1. clean Ru(0001), reaction [C2H5S]* + Ru(EtCp)2 → EtCp* + [C2H5S]Ru(EtCp) (Ru(EtCp)2 = bis(ethylcyclopentadienyl)ruthenium) at a full inhibitor layer of diethyl sulfide (bound by Et2S → C2H5S* + C2H5*; 2.5 per nm²), supercell area 1.57 nm², p$_{gas}$ = 10 Pa: transition-state theory on rev-vdW-DF2//r²SCAN+rVV10 (remark: not checked against measurements; from a constrained structure, not a true saddle; with estimated vibrations) log10 of the rate constant of the reaction from the adsorbed state in s⁻¹ (250 °C) -7.9
2. OH-terminated amorphous SiO$_2$ (4.1 OH nm⁻²), reaction O-H* + CCTBA → O-Co2(CO)6(C6H10·H)* (CCTBA = dicobalt hexacarbonyl tert-butylacetylene), supercell area 1.45 nm², p$_{gas}$ = 10 Pa: transition-state theory on optB88-vdW//r²SCAN+rVV10 (remark: r2SCAN+rVV10 missed its lab check on sticking probabilities; one patch of a glass that a learned potential made; the adsorbed and transition states count from slightly different forms of the surface; the reference surface relaxed to a lower form; the slab has a lower form; with estimated vibrations) log10 of the rate constant of the reaction from the adsorbed state in s⁻¹ (250 °C) -0.8
3. β-phase Si$_3$N$_4$(0001) covered by 6.0 OH and 6.0 NH per nm², reaction Ru(cymene)(chd) → Ru(cymene)* + chd (Ru(cymene)(chd) = (1,3-cyclohexadiene)(p-cymene)ruthenium), supercell area 1.50 nm², p$_{gas}$ = 10 Pa: transition-state theory on HSE06-D3(BJ)//r²SCAN+rVV10 (remark: r2SCAN+rVV10 missed its lab check on sticking probabilities; a lower path may exist; from a constrained structure, not a true saddle; the slab has a lower form; with estimated vibrations) log10 of the rate constant of the reaction from the adsorbed state in s⁻¹ (250 °C) -17.6
4. clean Cu(111), reaction [CH3S]* + Ru(EtCp)2 → EtCp* + [CH3S]Ru(EtCp)* (Ru(EtCp)2 = bis(ethylcyclopentadienyl)ruthenium) at a full inhibitor layer of methanethiol (bound by MeSH → CH3S* + ½ H2; 6.1 per nm²), supercell area 1.48 nm², p$_{gas}$ = 10 Pa: transition-state theory on rev-vdW-DF2//r²SCAN+rVV10 (remark: not checked against measurements; a lower path may exist; from a constrained structure, not a true saddle; with estimated vibrations) log10 of the rate constant of the reaction from the adsorbed state in s⁻¹ (250 °C) -4.7
5. clean W(110), reaction [S]* + Ta(NtBu)(NMe2)3 → NMe2* + [S]Ta(NtBu)(NMe2)2 (Ta(NtBu)(NMe2)3 = (tert-butylimido)tris(dimethylamido)tantalum) at a full inhibitor layer of butanethiol (bound by BuSH → C4H9* + S* + ½ H2; 2.7 per nm²), less one molecule per cell,, supercell area 1.48 nm², p$_{gas}$ = 10 Pa: transition-state theory on optB88-vdW//r²SCAN+rVV10 (remark: not checked against measurements; with estimated vibrations) log10 of the rate constant of the reaction from the adsorbed state in s⁻¹ (250 °C) 10.2
6. OH-terminated amorphous HfO$_2$ (6.7 OH nm⁻²), reaction O-H* + HfCp(NMe2)3 → O-Hf(C5H5)(NMe2)2* + HNMe2 (HfCp(NMe2)3 = (cyclopentadienyl)tris(dimethylamido)hafnium), supercell area 1.19 nm², p$_{gas}$ = 10 Pa: transition-state theory on HSE06-D3(BJ)//r²SCAN+rVV10 (remark: r2SCAN+rVV10 missed its lab check on sticking probabilities; a lower path may exist; includes a rearrangement of the surface; one patch of a glass that a learned potential made) log10 of the rate constant of the reaction from the adsorbed state in s⁻¹ (250 °C) 12.7
7. OH-terminated amorphous Al$_2$O$_3$ (7.2 OH nm⁻²), reaction O-[C3H7Cl2Si]* + MoO2Cl2 → O-MoOCl2(O[C3H7Cl2Si])* at a full inhibitor layer of trichloro(propyl)silane (bound by Si(nPr)Cl3 + H* → SiC3H7Cl2* + HCl; 2.7 per nm²), less one molecule per cell,, supercell area 1.11 nm², p$_{gas}$ = 10 Pa: transition-state theory on optB88-vdW//r²SCAN+rVV10 (remark: not checked against measurements; from a constrained structure, not a true saddle; one patch of a glass that a learned potential made; the slab has a lower form; with estimated vibrations) log10 of the rate constant of the reaction from the adsorbed state in s⁻¹ (400 °C) 5.5